{"compound": "Mo3Si", "space_group": "Pm-3n", "system": "W migration by the vacancy mechanism, on Mo's site, paired with a vacancy of Mo, rich limits set by the pure elements or spontaneous vacancies, ignoring other compounds", "method": "PBEsol on r2SCAN geometries", "remark": "the same calculation in r2SCAN missed its lab check; an upper bound; diffusion in real samples may be far faster", "activation energy for diffusion including vacancy formation in the molybdenum-rich limit [eV]": 5.52, "activation energy for diffusion including vacancy formation in the silicon-rich limit [eV]": 5.03}
{"compound": "rutile SnO2", "system": "tin-site chromium, charge +2, spin 1, about C2v symmetry, nucleus: O with 1 Cr at 1.67 Å and 2 Sn at 2.24 Å, 1.67 Å from the atom with the most spin", "method": "HSE06 hybrid DFT", "p-projected spin magnetization within the atom's PAW sphere [electrons]": -0.095}
{"compound": "cubic Ir", "space_group": "Fm-3m, #225", "system": "decohesion at a (111) layer of zirconium atoms substituting for iridium, 3.91 Zr per nm² or 1 per 4 primitive cells of the plane, neutral cell, cut between atomic planes 2.22 Å apart", "method": "RPBE on rescaled r2SCAN geometries", "remark": "not checked against measurements", "relaxed cleavage energy (sum over both faces) [J/m2]": 4.02}
{"compound": "electron-induced dipolar dissociation of gaseous FeCl2(CO)2 into Cl⁻ and FeCl(CO)2⁺", "method": "CCSD(T)//ωB97X-D3(BJ)", "remark": "not checked against measurements", "0 K thermochemical threshold energy [eV]": 7.67}
{"compound": "O vacancy near the interface of HfO2/SiO2 on Si(001) (model 2)", "system": "2.0 Å into the amorphous HfO2 from interface 3, the second interface of SiO2 with HfO2, at a site bonded to 3 Hf", "method": "TASK", "remark": "one site in one model; a metastable level in HSE06; a nearby site is lower; a lower state of another sort isn't counted; the same calculation in HSE06 missed its lab check", "ε(+1/0) − E_VBM, Si [eV]": 0.56}
{"compound": "zinc oxide ZnO", "system": "oxygen-site sulfur adjacent to oxygen-site nitrogen, in its lowest form at each charge", "method": "HSE06 hybrid DFT", "remark": "not checked against measurements", "lowest principal elastic dipole moment at charge +1 and E_F = E_v (positive sign: defect expands the lattice) [eV]": 5.8, "intermediate principal value of the elastic dipole tensor (positive = expansive) for charge state +1, Fermi level at the VBM [eV]": 17.4, "P_1 in the +1 charge state for E_F = E_v (elastic dipole principal values ordered P_1 ≥ P_2 ≥ P_3, positive for dilatation of the crystal) [eV]": 18.7}
{"compound": "layered hexagonal (held flat) AlN with Mg on 12.5% of the cation sites and Zr on 12.5% of the cation sites, with the dopants filling whole columns along c", "system": "stress-free, Al36Mg6Zr6N48 cell", "method": "DFT-LDA", "remark": "not checked against measurements", "a-axis lattice parameter [Å]": 3.353, "lattice constant c [Å]": 4.266}
{"compound": "bare (110) face of GaAs", "system": "surface Ga atom (bonded to 3 As, and to F of the adsorbate; 2.4 Å below the adsorbate-free surface's top heavy atom) beside reacted ClF3 (split into Cl (on As), F (on As) and 2 × F (on Ga)), coverage 0.74 per nm²", "method": "r2SCAN on r2SCAN+rVV10 geometries", "remark": "other products may be lower", "Bader effective charge of gallium in the ground state [e]": 0.99, "net Bader charge of the core-ionized gallium atom, core-hole charge included [e]": 0.96}
{"compound": "diffusion of the pair of substitutional S and a vacancy on Si sites along the coincidence interface of C54 TiSi2(001) with two sheets of graphene", "system": "matched at 1:4 surface cells, rotated by 0.1°, graphene strained by -2.8% and -3.4%, with a the shortest axis and c the longest", "method": "RPBE+D4", "remark": "the same calculation in r2SCAN missed its lab check; an idealized interface; its electronic state is unsure; its dispersion energy is unsure", "segregation energy relative to the same defect in bulk TiSi2 (negative = favourable) [eV]": -2.84}
{"compound": "amorphous InGaZnO_x (In/Ga/Zn molar ratio 5/1/3)", "system": "O atom (bonded to 1 In, 1 Ga and 1 Zn; to 2 In, 1 Ga and 1 Zn without the defect; 2.79 Å from the defect) at interstitial H (charge +1; as a hydroxyl; nearest metals Ga at 2.3 Å, In at 2.5 Å, Ga at 2.8 Å, In at 2.9 Å and Zn at 3.0 Å)", "method": "r2SCAN meta-GGA", "remark": "such values missed their lab check; a learned potential made the glass; includes a lasting rearrangement of the glass", "¹⁷O quadrupole coupling C_Q (eQV_zz/h) [MHz]": 4.71, "electric field gradient asymmetry parameter": 0.80}
{"compound": "monoclinic ZrO2", "space_group": "P21/c, #14", "system": "zirconium-site palladium, charge +1, spin 1/2, about C1 symmetry, nucleus: Zr with 7 O at 2.03 to 2.39 Å, 2.39 Å from the atom with the most spin", "method": "r2SCAN on HSE06 geometries", "remark": "not checked against measurements; a lower, rearranged state exists", "⁹¹Zr nuclear quadrupole coupling constant (NQCC) [MHz]": -41.6}
{"compound": "interstitially incorporated Pt in amorphous HfO2", "system": "charge +1, Fermi level at mid-gap, mean over cells' lowest sites", "method": "HSE06 on r2SCAN geometries", "remark": "not checked against measurements; a learned potential made the glass; the glass settled further in some cells", "incorporation energy relative to an isolated Pt atom [eV]": -2.27}
{"compound": "surface reaction CH3I(ads) → CH3(ads) + I(ads) on ScSi(010) with mixed Sc/Si termination (c < a < b)", "method": "harmonic transition-state theory on RPBE//rev-vdW-DF2", "lg(k_fwd/s⁻¹) at 200 °C": 12.1, "lg(k_fwd/s⁻¹) at 300 °C": 12.3, "lg(k_fwd/s⁻¹) at 400 °C": 12.5, "common logarithm of the rate constant of the back reaction in s⁻¹ per site, at 300 °C and unit coverages": -7.9, "log10 of the probability of reaction per surface impingement from the gas at 300 °C": -0.2}
{"compound": "exchange reaction MoH2(O)Cl2(g) + SiH4(g) → MoH3(O)Cl(g) + SiH3Cl(g)", "method": "ωB97M-V//ωB97X-D3(BJ)", "remark": "not checked against measurements", "298 K reaction enthalpy [kJ mol⁻¹]": -4.4, "ΔG_r at 1 bar and 100 °C [kJ mol⁻¹]": -10.2, "ΔG_r at 1 bar and 200 °C [kJ mol⁻¹]": -11.9, "ΔG_r at 1 bar and 300 °C [kJ mol⁻¹]": -13.5, "ΔG_r at 1 bar and 400 °C [kJ mol⁻¹]": -15.2}
{"compound": "a-SiC:H with 42 at.% H (modeled as Si40C44H60)", "system": "reaction Si-C + H2S → Si-SH + H-C of one molecule with one Si-C bond, at one 1.89 Å bond picked for a low product, with the attacked Si bonded to 4 C, and the leaving C to 1 H and 3 Si at angles of 84°, 113° and 116° to the bond, with the molecule beside it, before it reacts", "method": "r2SCAN+rVV10", "remark": "the glass is a bond-switching model", "Bader charge on Si at the site of attack [e]": 2.78, "AIM charge on the departing carbon atom [e]": -2.02, "Bader charge on the S atom of the molecule [e]": 0.08, "atoms-in-molecules (AIM) net charge of the transferred hydrogen [e]": -0.06}
{"compound": "pristine α-MoO3(010)", "system": "ligand transfer O* + SOF2 → O-SOF* + F*, which hands F to a top Mo atom (originally bonded to 6 O), 1.29 nm² cell", "method": "r2SCAN+rVV10", "remark": "the slab may be too thin", "ZPVE correction to the activation barrier from the adsorbed state [eV]": -0.02, "zero-point energy correction to the transition-state energy, relative to the separated reactants [eV]": 0.00, "ZPE correction to E_ads before reaction [eV]": 0.02, "zero-point vibrational energy correction to the reaction energy, separated reactants to product [eV]": 0.04}
{"compound": "monoclinic HfO2", "space_group": "P21/c", "system": "S on O's site next to a vacancy of O, charge -1, spin 1/2, on the O site with 3 Hf at a mean 2.08 Å and the O site with 3 Hf at a mean 2.08 Å, about C1 symmetry", "method": "HSE06 hybrid DFT", "remark": "this charge is never the stable one", "total spin-up minus spin-down population of the Hf atoms [electrons]": 0.68, "total spin-up minus spin-down population of the O atoms [electrons]": 0.28, "total spin-up minus spin-down population of the S atoms [electrons]": 0.04}
{"compound": "ferroelectric o-phase (Pca21) Hf0.5Zr0.5O2 (001) layer between two grounded O-terminated IrO2 (100) contacts", "system": "8 cation planes thick, ordered alloy, rutile IrO2 strained to fit the film, abrupt single-domain model, polarization counted from cubic fluorite, with 1/2 O removed and 1/2 F added for each outermost cation at its top interface, polarized toward the top interface", "method": "spin-polarized r2SCAN+rVV10 on geometries relaxed without spin", "remark": "not checked against measurements; an electrode reconstructed; the film became distorted at an interface; the reference film became distorted at an interface; includes any change in the interface's reconstruction", "energy change from the stoichiometric interface (relative to O2 and F2 at 0 K, uncorrected) [eV per O replaced]": -0.95}
{"compound": "cubic cobalt silicide CoSi", "space_group": "P213, #198", "system": "carbon atoms inserted at random interstitial positions, 3.1 per 100 lattice sites, begun with parallel moments", "method": "DFT (PBEsol)", "remark": "the interstitials may not be on their most stable site", "ρ [g/cm^3]": 6.74, "volume change relative to the perfect crystal with the same number of lattice sites (uncertainty at least 0.5 percentage points) [%]": 2.5}
{"compound": "C-type Dy2O3", "system": "dysprosium-site potassium, on the 8a site with 6 O neighbours at a mean 2.28 Å", "method": "DD-RSH-CAM", "remark": "a charge may not be stable", "300 K emission peak width (FWHM) for capture of a CBM electron by the -1 charge state [eV]": 0.69}
{"compound": "amorphous InGaZnO_x (In/Ga/Zn molar ratio 1/4/1)", "system": "O atom (bonded to 2 Ga and 1 Zn; 3.09 Å from the defect) at interstitial H (charge -1; as H on metal; nearest metals Ga at 1.6 Å, Zn at 1.8 Å, Ga at 2.8 Å, Ga at 2.9 Å and Ga at 3.0 Å)", "method": "r2SCAN meta-GGA", "remark": "such values missed their lab check; a learned potential made the glass; usually not the lowest form at this charge", "¹⁷O quadrupole coupling C_Q (eQV_zz/h) [MHz]": 5.66, "electric field gradient asymmetry parameter": 0.53}
{"compound": "rock-salt SrO with 2 Be for Sr in 16 formula units", "system": "one quasi-random cell, stress-free, space group P-1, pseudocubic axes a ≤ b ≤ c", "method": "r2SCAN+rVV10", "remark": "this method missed its lab check", "soft-mode frequency along the a axis [cm^-1]": 215, "soft-mode wavenumber along b [cm^-1]": 182, "soft-mode wavenumber along c [cm^-1]": 217, "proportion of the ionic dielectric response along a arising from the soft phonon": 0.11, "soft-mode share of the b-axis lattice permittivity": 0.14, "soft-mode fraction of the ionic dielectric constant along c": 0.29}
{"compound": "Al(N(CH3)2)2F* decomposition to Al(N(CH3)2)F* and N(CH3)2* on the Al-terminated (10-11) surface of Ni2Al3", "method": "r2SCAN+rVV10//rev-vdW-DF2", "remark": "the same calculation in rev-vdW-DF2 missed its lab check", "barrier height from the adsorbed reactant to the transition state [eV]": 0.89, "apparent activation barrier, referenced to the gas-phase reactant [eV]": -2.68}
{"compound": "α-quartz SiO2", "space_group": "P3221", "system": "Ir on Si's site, charge -1, spin 1, about C2 symmetry, nucleus: Ir with 4 O at 1.94 to 1.95 Å, part of the defect and with the most spin", "method": "r2SCAN on HSE06 geometries", "spin-up minus spin-down electron count in the atom's Voronoi cell [electrons]": 1.385}
{"compound": "alpha-Al2O3", "space_group": "R-3c, #167", "system": "aluminum-site chromium, charge -2, spin 5/2, about C3 symmetry, nucleus: Al with 6 O at 1.78 to 2.02 Å, 3.01 Å from the atom with the most spin, mean of 3 alike", "method": "r2SCAN on HSE06 geometries", "remark": "the isotropic part lacks core polarization", "²⁷Al isotropic hyperfine coupling constant [MHz]": 0.93, "²⁷Al dipolar hyperfine coupling b (A_∥ = a_iso + 2b) [MHz]": 0.67}
{"compound": "the reaction AlH2F* → AlH2* + F* on Al-terminated D023-ZrAl3(110)", "method": "RPBE//rev-vdW-DF2", "barrier height from the adsorbed reactant to the transition state [eV]": 0.47, "apparent activation barrier, referenced to the gas-phase reactant [eV]": -1.14}
{"compound": "aqueous Si-N bond scission in Si(OSiH3)(NH2)2-NHSiH3, a silicon oxynitride cluster, by 2 HF", "system": "3 further explicit waters, etchant at 1 mol/L, its parts already together, associative path", "method": "ωB97M-V/C-PCM//B3LYP-D4", "remark": "this method missed its lab check", "G_rel of the 3rd intermediate (adduct, T = 25 °C, zero at isolated reactants) [kJ mol⁻¹]": -56.9, "Gibbs free energy of the fourth transition state (2 H transfers) relative to the separated reactants at 25 °C [kJ mol⁻¹]": -38.7, "relative Gibbs energy of intermediate 4 (adduct, 25 °C, separated reactants taken as zero) [kJ mol⁻¹]": -66.2, "G_rel of the fifth TS (2 H transfers) at 25 °C, referenced to the free reactants [kJ mol⁻¹]": -40.6, "Gibbs free energy of the fifth intermediate (adduct) relative to the separated reactants at 25 °C [kJ mol⁻¹]": -74.3, "G_rel of the 6th TS (Si–N bond scission, T = 25 °C, zero at separated reactants) [kJ mol⁻¹]": -63.6}
{"compound": "reaction Al(CH3CH(CH2)CH3)3* → Al(CH3CH(CH2)CH3)2* + CH3CH(CH2)CH3* on Al/Cu-terminated θ-CuAl2(101)", "method": "rev-vdW-DF2", "remark": "this method puts whole depositions too far uphill", "reaction energy E_rxn, non-interacting separate adsorbates [eV]": -0.60}
{"compound": "MgO(100) surface without adsorbates", "system": "one impact of a neutral 15 eV Ar atom, incident along the normal, aimed at a point 0.1 Å from the highest atom, which is O, on a line that passes 0.09 Å from O at the top and 0.10 Å from Mg 2.1 Å below the top, slab at 0 K, depths below the host's highest atom, negative above it", "method": "r2SCAN molecular dynamics", "remark": "the total energy wasn't well conserved; one trajectory, not a mean", "rise in potential energy 76.3 fs into the simulation [eV]": 8.47, "rise in potential energy 94.1 fs into the simulation [eV]": 5.37, "rise in potential energy 109.1 fs into the simulation [eV]": 5.92, "rise in potential energy 124.1 fs into the simulation [eV]": 5.92, "rise in potential energy 139.1 fs into the simulation [eV]": 4.81, "rise in potential energy 181.1 fs into the simulation [eV]": 6.46}
{"compound": "TiN(100) surface without adsorbates", "system": "one impact of a neutral 5 eV O atom, incident along the normal, on a line that passes 1.08 Å from N at the top and 1.12 Å from Ti 0.2 Å below the top, slab at 0 K, at the moment of the greatest force on the projectile", "method": "r2SCAN molecular dynamics", "remark": "one trajectory, not a mean", "force on the incident particle [eV/Å]": 29.5, "instantaneous distance of the projectile from the nearest titanium atom [Å]": 1.36, "height of the topmost host atom minus that of the projectile [Å]": -0.85}
{"compound": "3C-SiC", "space_group": "F-43m, #216", "system": "silicon-site gold, 3C polytype, charge +1, spin 1, about C1 symmetry, nucleus: C with 4 Si at 1.88 to 1.89 Å, 2.92 Å from the atom with the most spin, mean of 3 alike", "method": "r2SCAN on HSE06 geometries", "remark": "the ground state is unsure", "spin-up minus spin-down electron count in the atom's Voronoi cell [electrons]": 0.037}
{"compound": "gaseous GaMe3(py)", "system": "name: trimethyl(pyridine)gallium", "method": "ωB97X-D3(BJ)", "ZPE [eV]": 5.423}